ordered FrCs1.5Na0.5H3 (space group Cm)
functional: PET-MAD-S 1.6+D3(BJ) (machine-learned potential)
lowest zone-centre optic mode frequency (negative when imaginary): -98.82 cm-1

CaMg2Cd2 (space group I4/mmm)
functional: PET-OMat-S (machine-learned potential)
lowest zone-centre optic mode frequency (negative when imaginary): 69.66 cm-1